{"formula": "α-cristobalite SiO2(101) with 4.9 single silanols per nm²", "case": "surface O atom (bonded to Si, and to Al of the adsorbate; 0.3 Å below the adsorbate-free surface's top heavy atom) beside the adsorbed product of the step O-H* + AlEt3 → O-AlEt2* + C2H6, coverage 0.61 per nm²", "xc": "HSE06 ΔSCF on r²SCAN+rVV10 geometries", "remark": "its lab check passed, but had no case like this; the product may have lower forms", "O 1s core ionization energy (relative to the vacuum level of the surface with no adsorbate, calibrated using one experimental peak) [eV]": 536.44, "O 1s relative binding energy (substrate line set to zero) [eV]": -1.51}
{"formula": "bare monoclinic HfO2(-111)", "case": "O atom (in HO2; bonded to H and O, and to Hf of the surface) of reacted H2O2 (split into HO2 (on Hf) and H (on O)), coverage 0.76 per nm²", "xc": "r²SCAN ΔSCF on r²SCAN+rVV10 geometries", "remark": "its lab check passed, but had no case like this; other products may be lower; less sure, as electrons probably drifted into a level that the hole pulls down", "O 1s core ionization energy (relative to the vacuum level of the surface with no adsorbate, calibrated using one experimental peak) [eV]": 538.77, "O 1s relative binding energy (substrate line set to zero) [eV]": 3.28, "relaxation contribution to the O 1s chemical shift with respect to the substrate peak [eV]": 0.78}